Calculated properties

Calculations on the removal of one surface atom as SiHCl2(g) on Si(110), each top Si atom capped by one H, after adsorption of 2.4 HCl nm⁻² (surface area of 1.25 nm² per cell) with HSE06//r2SCAN+rVV10 (remark: not checked against measurements; a rebuilt layer, which a real surface needn't reach; an upper bound) yield an E_rem, lowest value among the sites found, any ligands sourced from the surface of 3.03 eV.